wurtzite ZnO, F_O-Va_Zn, charge 0, spin 1/2, about C1 symmetry, nucleus: Zn with 4 O at 1.94 to 2.00 Å, 2.0 Å from the atom with the most spin, the lower in isotropic coupling's size of 2 such / DD-PBE0 on HSE06 geometries (remark: the isotropic part lacks core polarization) / isotropic hyperfine coupling constant of ⁶⁷Zn: -18.1 MHz / b(⁶⁷Zn) (hyperfine convention A∥ = a + 2b): -1.75 MHz
InGaZnO4 [P2/m], Ga on Zn's site next to a vacancy of In, Ga and Zn ordered in rows, charge -1, spin 1/2, on the In site with 6 O at a mean 2.19 Å, about Cs symmetry, nucleus: Zn with 5 O at 1.96 to 2.22 Å, 2.02 Å from the atom with the most spin / r2SCAN on HSE06 geometries (remark: the isotropic part lacks core polarization) / isotropic hyperfine coupling constant of ⁶⁷Zn: -25.1 MHz / b(⁶⁷Zn) (hyperfine convention A∥ = a + 2b): 3.77 MHz